{"compound": "HfSiO₄", "space_group": "P2₁/m", "method": "r²SCAN", "Debye temperature derived from elastic moduli [K]": 485.9}
{"compound": "Sn₃Ge₃N₈", "space_group": "R3̄m", "method": "PBEsol", "Debye temperature derived from elastic moduli [K]": 590.8}
{"compound": "magnesium cadmium platinum oxide MgCdPtO₄", "space_group": "Imma", "method": "SevenNet-l3i5 (machine-learned potential)", "Debye temperature derived from elastic moduli [K]": 319.7}
{"compound": "indium aluminum tungsten oxide InAlWO₆", "space_group": "P3̄1c", "method": "PBEsol", "Debye temperature derived from elastic moduli [K]": 511.6}
{"compound": "Ac₂SeSBr₂", "space_group": "P4̄m2", "method": "PBEsol", "Debye temperature derived from elastic moduli [K]": 166.9}
{"compound": "Mo-Ir compound MoIr₅", "space_group": "Cmmm", "method": "PBEsol", "Debye temperature derived from elastic moduli [K]": 455.5}
{"compound": "Cd6SeTe5", "space_group": "P-4m2", "method": "PBEsol", "Debye temperature derived from elastic moduli [K]": 163.2}
{"compound": "In₃AlAsSb₃", "space_group": "P3m1", "method": "PBEsol", "Debye temperature derived from elastic moduli [K]": 216.9}
{"compound": "GeSi₄C₄Sn", "space_group": "I4̄", "method": "PBEsol", "Debye temperature derived from elastic moduli [K]": 729.4}
{"compound": "rubidium lithium tantalum oxide RbLiTa₂O₆", "space_group": "Pmm2", "method": "PBEsol", "Debye temperature derived from elastic moduli [K]": 507.4}
{"compound": "calcium zinc oxide CaZn₄O₅", "space_group": "I4/mmm", "method": "PBEsol", "Debye temperature derived from elastic moduli [K]": 522.5}
{"compound": "NaLa₂TaS₄O₂", "space_group": "P1", "method": "MACE-MPA-0+D3(BJ) (machine-learned potential)", "remark": "doubtful", "Debye temperature derived from elastic moduli [K]": 268.8}
{"compound": "Au-Zn compound Au₃Zn", "space_group": "P6̄m2", "method": "optB88-vdW", "Debye temperature derived from elastic moduli [K]": 191.4}
{"compound": "Ta3C2", "space_group": "P4/mbm", "method": "PBEsol", "Debye temperature derived from elastic moduli [K]": 457.6}
{"compound": "NbW3", "space_group": "P4/mmm", "method": "HSE06", "Debye temperature derived from elastic moduli [K]": 371.0}
{"compound": "barium magnesium oxide BaMgO₂", "space_group": "Pnma", "method": "rigid-ion Morse (force field)", "Debye temperature derived from elastic moduli [K]": 355.8}
{"compound": "La₂Al₂SeS₃", "space_group": "Pm", "method": "PET-OMat-S (machine-learned potential)", "Debye temperature derived from elastic moduli [K]": 326.8}
{"compound": "Ca-Au-Pd compound Ca₂AuPd", "space_group": "P4/mmm", "method": "PBEsol", "Debye temperature derived from elastic moduli [K]": 227.4}
{"compound": "Zn₂AsI", "space_group": "I4̄2d", "method": "PBEsol", "Debye temperature derived from elastic moduli [K]": 209.6}
{"compound": "niobium palladium carbide Nb₂PdC", "space_group": "R3̄m", "method": "PBEsol", "Debye temperature derived from elastic moduli [K]": 410.1}
{"compound": "BaSrMnTeO₆", "space_group": "F4̄3m", "method": "MACE-MPA-0 (machine-learned potential)", "remark": "not the ground state", "Debye temperature derived from elastic moduli [K]": 437.2}
{"compound": "La-Ag-Mg compound La₂AgMg", "space_group": "Amm2", "method": "PBEsol", "Debye temperature derived from elastic moduli [K]": 174.7}
{"compound": "Cd₃HgS₃Se", "space_group": "R3m", "method": "LDA", "Debye temperature derived from elastic moduli [K]": 196.2}
{"compound": "BaSrAlNbO₆", "space_group": "F4̄3m", "method": "r²SCAN", "Debye temperature derived from elastic moduli [K]": 622.1}
{"compound": "zinc indium hafnium oxide ZnIn₂HfO₆", "space_group": "R3", "method": "PBEsol", "Debye temperature derived from elastic moduli [K]": 383.7}
{"compound": "strontium bismuth iodide Sr₂BiI", "space_group": "R3̄m", "method": "r²SCAN", "Debye temperature derived from elastic moduli [K]": 155.6}
{"compound": "Ti-Nb-Au compound Ti₂NbAu", "space_group": "Fm3̄m", "method": "PBEsol", "Debye temperature derived from elastic moduli [K]": 342.1}
{"compound": "MoCo2", "space_group": "Cmcm", "method": "PBEsol", "Debye temperature derived from elastic moduli [K]": 532.0}
{"compound": "In₂AlPAs₂", "space_group": "Cm", "method": "PET-OMAD-S (machine-learned potential)", "Debye temperature derived from elastic moduli [K]": 280.0}
{"compound": "Ca₄BiSeSI", "space_group": "I4̄m2", "method": "PET-OMAD-S (machine-learned potential)", "Debye temperature derived from elastic moduli [K]": 262.7}
{"compound": "orthorhombic PbBr₂", "system": "under 4 GPa pressure", "method": "PBEsol", "Debye temperature derived from elastic moduli [K]": 155.5}
{"compound": "TaNb2Si2", "space_group": "P4/mbm", "method": "PBEsol", "Debye temperature derived from elastic moduli [K]": 493.0}